At the DFT (r2SCAN) level, the (110) surface of FeRhCoGa [F-43m] (6.2 Å film) shows a magnetization M of 1.30 Bohr magnetons per atom. According to DD-r2SCANH, glaserite-type Ru2NaRb3O8 has a calculated widest DOS gap near the Fermi level E_F of 4.329 eV, a calculated gap between the highest occupied and lowest unoccupied levels of 4.329 eV and a maximum atom-resolved spin moment of 1.198 μ_B. At the SOGGA level, GaAgBr2I2 [P1, #1] shows a calculated widest DOS gap near the Fermi level E_F of 2.556 eV and a calculated gap between the highest occupied and lowest unoccupied levels of 2.556 eV. According to rVV10, neutral S_i in ordered Hf0.5Ti0.5S2 [P2_1/m, #11] (36-atom cell, from the pure elements) has a formation enthalpy of 0.93 eV. According to GW (G0W0@r2SCAN), S_O (site 2 of 3) in Mo2Ag6O7F3Cl [P3m1, #156] (1 in 14) has a calculated widest DOS gap near the Fermi level E_F of 2.650 eV and a calculated gap between the highest occupied and lowest unoccupied levels of 2.650 eV. At the GAM level, Y3Cu4Si2 [C2/m] (remark: doubtful: it includes the strain energy of another functional's geometry) shows a ΔH_f of -0.26 eV per atom. According to vdW-DF-cx, Pd6Sc3InLuY [Imm2, #44] (remark: doubtful: it includes the strain energy of another functional's geometry) has an alloy formation enthalpy from the Immm parent compounds YLu2Sc3Pd6 and YIn2Sc3Pd6 of 8.420 meV/atom. According to vdW-DF2, gamma-CuTi-type AgTi has a mean density of states in a window of roughly ±0.4 eV centred on E_F of 0.702 states/eV per atom.